Relaxed structures from a DFT study of the step Ge-O-H* + HfCl4 → Ge-O-HfCl3* + HCl (earlier: GeCl4 binds at O-H and loses Cl as HCl, then H2O replaces the grafted group's Cl with OH, releasing HCl (three times)) on α-cristobalite SiO2(101) with 4.9 single silanols per nm²

They can include metastable forms, forms that only their symmetry keeps from distorting, and reference structures, such as a clean host or a free molecule. Many lattices were held, and may come from another functional. Learned potentials proposed many of the starting structures, and made any amorphous part.

A slab (1 Ge, 18 H, 67 O and 32 Si atoms), relaxed in r2SCAN+rVV10 with the first 40 atoms held:
118
Lattice="12.8567 0 0 -2.0524 12.6918 0 0 0 21" pbc="T T F"
H 7.08 2.814 4.75
H 3.353 5.987 4.75
H -0.375 9.16 4.75
H 8.755 12.333 4.75
H 1.73 0.184 5.224
H 10.859 3.357 5.224
H 7.132 6.53 5.224
H 3.405 9.703 5.224
O 5.86 1.102 6.082
Si 6.589 2.542 6.105
O 2.133 4.275 6.082
Si 2.862 5.715 6.105
O 11.262 7.448 6.082
Si -0.866 8.888 6.105
O 7.535 10.621 6.082
Si 8.264 12.061 6.105
O 9.266 0.518 6.524
O 5.539 3.691 6.524
O 1.812 6.864 6.524
O 10.942 10.037 6.524
Si 2.254 0.294 6.593
O 0 2.816 6.648
Si 11.383 3.467 6.593
O 9.129 5.989 6.648
Si 7.656 6.64 6.593
O 5.402 9.162 6.648
Si 3.929 9.813 6.593
O 1.675 12.335 6.648
O 2.383 1.84 7.04
O 11.512 5.013 7.04
O 7.785 8.186 7.04
O 4.058 11.358 7.04
Si 5.232 0.017 7.095
Si 1.505 3.19 7.095
Si 10.634 6.363 7.095
Si 6.907 9.536 7.095
O 7.806 2.577 7.164
O 4.078 5.75 7.164
O 0.351 8.923 7.164
O 9.48 12.096 7.164
Si 9.105 1.718 7.601
O 10.41 2.671 7.618
Si 5.383 4.897 7.596
O 6.682 5.854 7.614
Si 1.651 8.063 7.603
O 2.95 9.024 7.616
Si 10.774 11.236 7.598
O -0.773 12.187 7.62
O 5.211 0.612 8.601
O 1.54 3.795 8.594
O 10.685 7.023 8.564
O 6.941 10.208 8.561
O 8.891 1.146 9.096
O 5.234 4.324 9.097
O 1.479 7.453 9.09
O 10.52 10.646 9.078
O 5.487 8.545 9.945
O 9.326 5.293 9.966
Si 10.05 6.739 10.013
Si 6.296 9.944 10.01
Si 4.635 0.447 10.099
O 0.165 2.138 10.102
Si 0.924 3.564 10.067
O 1.766 11.752 10.24
O -0.108 4.765 10.394
O 8.986 7.9 10.366
O 5.284 11.14 10.4
O 3.669 1.692 10.456
Si 9.466 1.322 10.601
Si 5.778 4.585 10.601
Si 1.994 7.67 10.612
Si 11.082 10.79 10.587
O 10.93 0.664 10.72
O -0.303 10.136 10.662
O 7.234 3.935 10.84
O 3.473 7.06 10.835
O 5.913 6.157 10.943
O 9.608 2.88 11.004
O 2.11 9.242 10.953
O -1.615 12.341 11.015
O 5.869 0.503 11.147
Si 12.451 1.025 11.136
Si 8.788 4.268 11.107
O 11.22 6.789 11.129
Si 5.008 7.488 11.081
O 7.471 9.928 11.121
O 2.096 3.639 11.184
Si 1.182 10.548 11.154
Si -0.327 5.919 11.511
Si 8.77 9.041 11.497
Si 5.103 12.292 11.52
O 8.455 0.553 11.605
Si 3.466 2.867 11.557
O 4.722 3.875 11.588
O 0.962 6.891 11.589
O 10.068 10.006 11.58
O 5.208 8.176 12.547
O 12.575 1.615 12.641
O 9.005 4.955 12.57
O 1.187 10.908 12.714
H 9.909 4.917 12.915
O -0.707 5.246 12.946
H 6.109 8.142 12.899
O 8.394 8.345 12.921
O 4.788 11.626 12.98
O 3.285 2.283 13.062
H 8.771 7.477 13.101
H 4.915 10.673 13.066
H -0.207 4.474 13.228
H 0.151 1.028 13.282
H 4.027 1.768 13.444
H 2.13 1.183 13.765
H 3.317 12.427 13.878
O 1.775 0.34 14.128
Ge 1.069 11.901 14.133
O 4.581 0.208 14.212
O 0.885 10.748 15.431
H 0.594 11.175 16.243

A slab (1 Ge, 18 H, 67 O and 32 Si atoms), relaxed in rev-vdW-DF2 with the first 40 atoms held:
118
Lattice="12.8567 0 0 -2.0524 12.6918 0 0 0 21" pbc="T T F"
H 7.08 2.814 4.75
H 3.353 5.987 4.75
H -0.375 9.16 4.75
H 8.755 12.333 4.75
H 1.73 0.184 5.224
H 10.859 3.357 5.224
H 7.132 6.53 5.224
H 3.405 9.703 5.224
O 5.86 1.102 6.082
Si 6.589 2.542 6.105
O 2.133 4.275 6.082
Si 2.862 5.715 6.105
O 11.262 7.448 6.082
Si -0.866 8.888 6.105
O 7.535 10.621 6.082
Si 8.264 12.061 6.105
O 9.266 0.518 6.524
O 5.539 3.691 6.524
O 1.812 6.864 6.524
O 10.942 10.037 6.524
Si 2.254 0.294 6.593
O 0 2.816 6.648
Si 11.383 3.467 6.593
O 9.129 5.989 6.648
Si 7.656 6.64 6.593
O 5.402 9.162 6.648
Si 3.929 9.813 6.593
O 1.675 12.335 6.648
O 2.383 1.84 7.04
O 11.512 5.013 7.04
O 7.785 8.186 7.04
O 4.058 11.358 7.04
Si 5.232 0.017 7.095
Si 1.505 3.19 7.095
Si 10.634 6.363 7.095
Si 6.907 9.536 7.095
O 7.806 2.577 7.164
O 4.078 5.75 7.164
O 0.351 8.923 7.164
O 9.48 12.096 7.164
Si 9.105 1.714 7.623
O 10.42 2.671 7.649
Si 5.385 4.892 7.618
O 6.692 5.855 7.646
Si 1.652 8.058 7.626
O 2.96 9.025 7.647
Si 10.775 11.231 7.62
O -0.764 12.188 7.652
O 5.213 0.621 8.614
O 1.547 3.803 8.607
O 10.689 7.033 8.575
O 6.943 10.218 8.573
O 8.87 1.131 9.124
O 5.221 4.307 9.126
O 1.468 7.438 9.121
O 10.503 10.63 9.107
O 9.327 5.276 9.981
Si 10.041 6.741 10.03
O 5.484 8.531 9.964
Si 6.286 9.948 10.029
Si 4.626 0.45 10.12
O 0.165 2.119 10.114
Si 0.916 3.564 10.085
O 1.763 11.737 10.261
O -0.14 4.763 10.403
O 8.953 7.901 10.375
O 5.249 11.142 10.412
O 3.636 1.694 10.476
Si 9.472 1.297 10.635
Si 5.789 4.565 10.636
Si 11.088 10.765 10.622
O 10.937 0.605 10.728
Si 2.001 7.649 10.654
O -0.295 10.084 10.682
O 7.245 3.88 10.866
O 3.483 7.009 10.868
O 9.653 2.861 11.047
O 5.959 6.145 10.984
O 2.147 9.229 11.008
Si 8.803 4.247 11.144
Si 5.021 7.47 11.122
O -1.577 12.323 11.063
O 5.857 0.528 11.19
Si 12.456 1.004 11.166
O 2.078 3.658 11.232
O 11.206 6.812 11.168
O 7.459 9.955 11.161
Si 1.187 10.53 11.196
Si -0.347 5.911 11.549
Si 8.751 9.034 11.534
Si 3.452 2.866 11.603
O 4.726 3.87 11.645
O 0.963 6.874 11.648
O 10.07 9.988 11.638
Si 5.086 12.286 11.562
O 8.459 0.537 11.663
O 9.007 4.95 12.615
O 5.211 8.171 12.598
O 12.551 1.613 12.681
O 1.167 10.896 12.767
H 9.924 4.915 12.964
O -0.751 5.217 12.985
H 6.124 8.133 12.954
O 8.349 8.317 12.959
O 4.753 11.603 13.026
O 3.27 2.273 13.119
H 8.719 7.43 13.124
H 4.884 10.639 13.104
H 0.139 1.026 13.333
H -0.261 4.419 13.253
H 4.023 1.75 13.504
H 2.117 1.197 13.828
H 3.297 12.404 13.949
O 1.737 0.352 14.198
Ge 1.03 11.891 14.2
O 4.559 0.196 14.297
O 0.825 10.71 15.488
H 0.53 11.139 16.31

A slab (1 Ge, 18 H, 67 O and 32 Si atoms), relaxed in PBEsol with the first 40 atoms held:
118
Lattice="12.8567 0 0 -2.0524 12.6918 0 0 0 21" pbc="T T F"
H 7.08 2.814 4.75
H 3.353 5.987 4.75
H -0.375 9.16 4.75
H 8.755 12.333 4.75
H 1.73 0.184 5.224
H 10.859 3.357 5.224
H 7.132 6.53 5.224
H 3.405 9.703 5.224
O 5.86 1.102 6.082
Si 6.589 2.542 6.105
O 2.133 4.275 6.082
Si 2.862 5.715 6.105
O 11.262 7.448 6.082
Si -0.866 8.888 6.105
O 7.535 10.621 6.082
Si 8.264 12.061 6.105
O 9.266 0.518 6.524
O 5.539 3.691 6.524
O 1.812 6.864 6.524
O 10.942 10.037 6.524
Si 2.254 0.294 6.593
O 0 2.816 6.648
Si 11.383 3.467 6.593
O 9.129 5.989 6.648
Si 7.656 6.64 6.593
O 5.402 9.162 6.648
Si 3.929 9.813 6.593
O 1.675 12.335 6.648
O 2.383 1.84 7.04
O 11.512 5.013 7.04
O 7.785 8.186 7.04
O 4.058 11.358 7.04
Si 5.232 0.017 7.095
Si 1.505 3.19 7.095
Si 10.634 6.363 7.095
Si 6.907 9.536 7.095
O 7.806 2.577 7.164
O 4.078 5.75 7.164
O 0.351 8.923 7.164
O 9.48 12.096 7.164
Si 9.108 1.717 7.619
O 10.419 2.672 7.637
Si 5.387 4.896 7.611
O 6.689 5.857 7.633
Si 1.654 8.062 7.623
O 2.957 9.027 7.635
Si 10.775 11.234 7.614
O -0.766 12.186 7.641
O 5.197 0.592 8.619
O 1.54 3.782 8.613
O 10.696 7.033 8.567
O 6.935 10.21 8.573
O 8.892 1.165 9.133
O 5.246 4.327 9.124
O 1.492 7.469 9.13
O 10.499 10.648 9.102
O 9.333 5.276 9.96
Si 10.046 6.736 10.015
O 5.445 8.564 9.969
Si 6.282 9.954 10.03
Si 4.628 0.457 10.131
Si 0.929 3.55 10.098
O 0.18 2.112 10.15
O 1.752 11.766 10.336
O -0.123 4.75 10.413
O 8.957 7.89 10.351
O 5.276 11.166 10.422
O 3.665 1.72 10.467
Si 5.784 4.611 10.638
Si 11.06 10.772 10.623
Si 9.466 1.339 10.652
Si 1.984 7.678 10.674
O -0.319 10.111 10.679
O 10.928 0.664 10.778
O 7.24 3.956 10.916
O 3.466 7.069 10.935
O 5.928 6.189 10.974
O 2.097 9.252 11.049
O 9.617 2.896 11.084
O 11.213 6.81 11.143
Si 5.009 7.517 11.144
O -1.621 12.318 11.087
O 5.874 0.551 11.173
Si 12.453 1.017 11.213
O 2.093 3.655 11.236
Si 8.803 4.298 11.158
O 7.459 9.935 11.15
Si 1.143 10.552 11.233
Si -0.35 5.907 11.537
Si 8.744 9.009 11.515
Si 3.474 2.881 11.598
O 4.722 3.91 11.635
O 0.949 6.877 11.643
O 10.053 9.969 11.624
Si 5.094 12.312 11.557
O 8.457 0.565 11.668
O 9.058 5.045 12.597
O 5.265 8.211 12.607
O 12.576 1.596 12.728
O 1.068 10.886 12.809
H 9.997 5.031 12.897
H 6.205 8.184 12.9
O 8.335 8.264 12.919
O -0.789 5.228 12.967
H 8.648 7.341 13.017
O 4.728 11.647 13.019
O 3.328 2.281 13.11
H 4.89 10.689 13.118
H -0.345 4.399 13.221
H 0.286 1.046 13.331
H 4.057 1.679 13.455
H 2.203 1.301 13.776
H 3.287 12.409 13.828
O 1.767 0.471 14.149
O 4.557 0.224 14.18
Ge 1.005 11.962 14.177
O 0.808 10.88 15.534
H 0.483 11.366 16.313

A slab (3 Cl, 1 Ge, 17 H, 1 Hf, 67 O and 32 Si atoms), relaxed in r2SCAN+rVV10 with the first 40 atoms held:
121
Lattice="12.8567 0 0 -2.0524 12.6918 0 0 0 22" pbc="T T F"
H 7.08 2.814 4.75
H 3.353 5.987 4.75
H -0.375 9.16 4.75
H 8.755 12.333 4.75
H 1.73 0.184 5.224
H 10.859 3.357 5.224
H 7.132 6.53 5.224
H 3.405 9.703 5.224
O 5.86 1.102 6.082
Si 6.589 2.542 6.105
O 2.133 4.275 6.082
Si 2.862 5.715 6.105
O 11.262 7.448 6.082
Si -0.866 8.888 6.105
O 7.535 10.621 6.082
Si 8.264 12.061 6.105
O 9.266 0.518 6.524
O 5.539 3.691 6.524
O 1.812 6.864 6.524
O 10.942 10.037 6.524
Si 2.254 0.294 6.593
O 0 2.816 6.648
Si 11.383 3.467 6.593
O 9.129 5.989 6.648
Si 7.656 6.64 6.593
O 5.402 9.162 6.648
Si 3.929 9.813 6.593
O 1.675 12.335 6.648
O 2.383 1.84 7.04
O 11.512 5.013 7.04
O 7.785 8.186 7.04
O 4.058 11.358 7.04
Si 5.232 0.017 7.095
Si 1.505 3.19 7.095
Si 10.634 6.363 7.095
Si 6.907 9.536 7.095
O 7.806 2.577 7.164
O 4.078 5.75 7.164
O 0.351 8.923 7.164
O 9.48 12.096 7.164
Si 9.1 1.717 7.604
O 10.409 2.666 7.619
Si 5.381 4.896 7.599
O 6.684 5.849 7.615
Si 1.647 8.065 7.604
O 2.955 9.017 7.618
Si 10.777 11.238 7.596
O -0.773 12.191 7.619
O 5.244 0.638 8.589
O 1.556 3.794 8.592
O 10.654 6.996 8.579
O 6.988 10.192 8.566
O 8.85 1.137 9.094
O 5.201 4.344 9.105
O 1.427 7.502 9.102
O 10.56 10.644 9.081
O 5.607 8.414 9.875
Si 4.623 0.342 10.048
O 0.096 2.121 9.996
Si 0.909 3.518 10.044
O 9.354 5.245 10.03
Si 6.364 9.84 10.002
O 1.789 11.618 10.001
Si 10.066 6.701 10.051
O -0.091 4.732 10.396
O 9.012 7.863 10.443
O 5.287 10.987 10.387
O 3.637 1.542 10.475
Si 9.415 1.268 10.607
Si 5.734 4.531 10.623
Si 1.965 7.661 10.622
Si 11.087 10.83 10.595
O 10.886 0.619 10.687
O 3.456 7.044 10.731
O 7.204 3.905 10.806
O -0.305 10.175 10.772
Si 4.985 7.457 11.027
O -1.628 12.386 11.004
O 5.821 0.29 11.139
Si 12.395 1.05 11.082
O 9.535 2.81 11.063
Si 8.749 4.222 11.143
O 5.828 6.083 11.071
O 11.266 6.765 11.129
O 2.08 9.216 11.061
O 7.498 9.85 11.146
Si 1.218 10.58 11.113
O 2.067 3.493 11.178
Si -0.309 5.868 11.532
Si 5.092 12.15 11.482
O 8.42 0.426 11.587
Si 3.439 2.735 11.556
O 4.698 3.74 11.57
O 0.989 6.834 11.606
Si 8.834 9.025 11.564
O 10.077 10.063 11.594
O 5.173 8.342 12.384
O 12.484 1.717 12.553
O 8.88 4.893 12.614
O 1.389 11.305 12.555
H 4.982 10.322 12.761
O 4.825 11.283 12.912
H 9.767 4.954 12.994
O -0.684 5.176 12.952
O 3.27 2.158 13.073
H -0.308 4.311 13.147
O 8.741 8.435 13.061
H 0.106 1.173 13.21
H 8.279 7.604 13.204
H 4.604 8.198 13.16
H 4.111 1.976 13.536
H 2.108 1.065 13.666
O 1.504 0.326 13.924
H -1.437 10.197 13.996
Ge 0.416 11.56 14.032
Cl 6.068 1.199 14.141
O -0.556 10.166 14.392
Cl 3.368 9.185 14.607
Hf 3.595 11.589 14.767
O 1.727 11.806 15.158
Cl 4.743 11.639 16.766

A slab (3 Cl, 1 Ge, 17 H, 1 Hf, 67 O and 32 Si atoms), relaxed in rev-vdW-DF2 with the first 40 atoms held:
121
Lattice="12.8567 0 0 -2.0524 12.6918 0 0 0 22" pbc="T T F"
H 7.08 2.814 4.75
H 3.353 5.987 4.75
H -0.375 9.16 4.75
H 8.755 12.333 4.75
H 1.73 0.184 5.224
H 10.859 3.357 5.224
H 7.132 6.53 5.224
H 3.405 9.703 5.224
O 5.86 1.102 6.082
Si 6.589 2.542 6.105
O 2.133 4.275 6.082
Si 2.862 5.715 6.105
O 11.262 7.448 6.082
Si -0.866 8.888 6.105
O 7.535 10.621 6.082
Si 8.264 12.061 6.105
O 9.266 0.518 6.524
O 5.539 3.691 6.524
O 1.812 6.864 6.524
O 10.942 10.037 6.524
Si 2.254 0.294 6.593
O 0 2.816 6.648
Si 11.383 3.467 6.593
O 9.129 5.989 6.648
Si 7.656 6.64 6.593
O 5.402 9.162 6.648
Si 3.929 9.813 6.593
O 1.675 12.335 6.648
O 2.383 1.84 7.04
O 11.512 5.013 7.04
O 7.785 8.186 7.04
O 4.058 11.358 7.04
Si 5.232 0.017 7.095
Si 1.505 3.19 7.095
Si 10.634 6.363 7.095
Si 6.907 9.536 7.095
O 7.806 2.577 7.164
O 4.078 5.75 7.164
O 0.351 8.923 7.164
O 9.48 12.096 7.164
Si 9.1 1.711 7.627
Si 5.383 4.892 7.621
O 6.694 5.85 7.647
Si 1.648 8.06 7.626
O 2.964 9.017 7.649
Si 10.778 11.233 7.618
O 10.418 2.666 7.65
O -0.764 12.191 7.65
O 5.243 0.643 8.604
O 1.559 3.803 8.605
O 10.659 7.008 8.59
O 7 10.204 8.575
O 8.828 1.125 9.126
O 5.191 4.334 9.136
O 1.408 7.485 9.131
O 10.543 10.625 9.109
O 5.594 8.414 9.886
O 0.077 2.113 10.008
O 9.345 5.235 10.041
Si 6.351 9.855 10.015
O 1.768 11.618 10.034
Si 4.607 0.354 10.071
Si 0.89 3.526 10.06
Si 10.05 6.709 10.065
O -0.132 4.743 10.397
O 8.975 7.874 10.444
O 5.253 11.007 10.375
O 3.605 1.564 10.484
Si 9.407 1.246 10.65
Si 11.082 10.814 10.633
O 10.881 0.57 10.715
Si 5.735 4.529 10.665
Si 1.962 7.643 10.66
O 3.456 6.999 10.761
O -0.31 10.129 10.816
O 7.204 3.87 10.854
O -1.601 12.379 11.044
Si 12.391 1.04 11.117
O 9.563 2.797 11.113
O 5.865 6.091 11.115
Si 4.986 7.458 11.061
O 2.107 9.207 11.101
O 5.796 0.317 11.19
O 2.034 3.52 11.226
Si 8.758 4.214 11.185
O 11.242 6.795 11.172
O 7.474 9.879 11.189
Si 1.216 10.569 11.162
Si 5.062 12.138 11.522
Si 3.415 2.747 11.598
O 4.683 3.757 11.63
Si -0.338 5.865 11.568
Si 8.805 9.018 11.603
O 8.408 0.412 11.653
O 0.98 6.823 11.666
O 10.064 10.062 11.658
O 5.153 8.366 12.423
O 12.469 1.72 12.597
O 1.382 11.291 12.623
O 8.903 4.911 12.66
H 4.965 10.245 12.744
O 4.776 11.212 12.927
H 9.807 4.945 13.034
O -0.742 5.143 12.983
O 3.249 2.149 13.12
O 8.695 8.39 13.097
H -0.362 4.263 13.166
H 8.364 7.481 13.195
H 4.562 8.206 13.199
H 0.108 1.173 13.259
H 4.104 1.94 13.575
H 2.114 1.065 13.722
H -1.524 10.158 13.858
O 1.478 0.337 13.989
Ge 0.337 11.522 14.086
Cl 5.975 1.094 14.238
O -0.694 10.138 14.375
Cl 3.226 9.043 14.579
Hf 3.499 11.452 14.784
O 1.636 11.678 15.258
Cl 4.705 11.427 16.756

A slab (3 Cl, 1 Ge, 17 H, 1 Hf, 67 O and 32 Si atoms), relaxed in PBEsol with the first 40 atoms held:
121
Lattice="12.8567 0 0 -2.0524 12.6918 0 0 0 22" pbc="T T F"
H 7.08 2.814 4.75
H 3.353 5.987 4.75
H -0.375 9.16 4.75
H 8.755 12.333 4.75
H 1.73 0.184 5.224
H 10.859 3.357 5.224
H 7.132 6.53 5.224
H 3.405 9.703 5.224
O 5.86 1.102 6.082
Si 6.589 2.542 6.105
O 2.133 4.275 6.082
Si 2.862 5.715 6.105
O 11.262 7.448 6.082
Si -0.866 8.888 6.105
O 7.535 10.621 6.082
Si 8.264 12.061 6.105
O 9.266 0.518 6.524
O 5.539 3.691 6.524
O 1.812 6.864 6.524
O 10.942 10.037 6.524
Si 2.254 0.294 6.593
O 0 2.816 6.648
Si 11.383 3.467 6.593
O 9.129 5.989 6.648
Si 7.656 6.64 6.593
O 5.402 9.162 6.648
Si 3.929 9.813 6.593
O 1.675 12.335 6.648
O 2.383 1.84 7.04
O 11.512 5.013 7.04
O 7.785 8.186 7.04
O 4.058 11.358 7.04
Si 5.232 0.017 7.095
Si 1.505 3.19 7.095
Si 10.634 6.363 7.095
Si 6.907 9.536 7.095
O 7.806 2.577 7.164
O 4.078 5.75 7.164
O 0.351 8.923 7.164
O 9.48 12.096 7.164
Si 9.103 1.714 7.623
O 10.417 2.667 7.638
Si 5.386 4.898 7.617
O 6.693 5.852 7.634
Si 1.648 8.063 7.619
O 2.962 9.016 7.638
Si 10.778 11.236 7.612
O -0.766 12.19 7.639
O 5.242 0.622 8.607
O 1.554 3.774 8.613
O 10.672 7.004 8.583
O 6.991 10.188 8.579
O 8.855 1.153 9.132
O 5.22 4.384 9.15
O 1.405 7.502 9.125
O 10.539 10.648 9.106
O 5.551 8.438 9.894
O 9.347 5.23 10.008
Si 10.053 6.697 10.046
Si 6.347 9.851 10.022
Si 4.607 0.347 10.074
O 0.08 2.102 10.05
Si 0.9 3.504 10.074
O 1.738 11.634 10.051
O -0.11 4.728 10.405
O 8.98 7.858 10.413
O 5.282 11.023 10.391
O 3.64 1.584 10.475
Si 11.05 10.817 10.638
Si 9.392 1.283 10.668
Si 5.723 4.601 10.687
Si 1.927 7.664 10.66
O 10.864 0.627 10.786
O 3.418 7.034 10.781
O -0.341 10.146 10.819
O 7.195 3.977 10.927
O 9.513 2.828 11.142
Si 4.933 7.516 11.086
O 2.056 9.221 11.109
O -1.648 12.369 11.081
O 5.791 0.299 11.19
Si 12.386 1.05 11.173
O 2.046 3.501 11.235
Si 8.763 4.269 11.198
O 5.808 6.152 11.167
O 11.235 6.775 11.155
O 7.47 9.84 11.19
Si 1.178 10.586 11.171
Si 5.066 12.147 11.535
Si 3.442 2.755 11.59
O 4.677 3.796 11.622
Si -0.345 5.855 11.556
Si 8.799 8.979 11.586
O 10.039 10.038 11.641
O 8.388 0.445 11.655
O 0.952 6.832 11.659
O 5.069 8.469 12.416
O 9.003 5.006 12.639
O 1.351 11.292 12.628
O 12.514 1.705 12.653
H 4.941 10.249 12.739
O 4.787 11.229 12.939
H 9.934 5.009 12.955
O -0.771 5.14 12.967
O 3.319 2.153 13.112
H -0.405 4.252 13.145
H 8.566 7.339 13.096
O 8.67 8.308 13.055
H 4.519 8.309 13.228
H 0.241 1.175 13.269
H 4.193 1.927 13.536
H 2.228 1.14 13.695
O 1.569 0.429 13.989
H -1.496 10.274 13.982
Ge 0.384 11.6 14.106
Cl 6.026 1.141 14.188
O -0.668 10.274 14.502
Cl 3.405 9.118 14.731
Hf 3.578 11.526 14.81
O 1.715 11.745 15.231
Cl 4.726 11.625 16.8
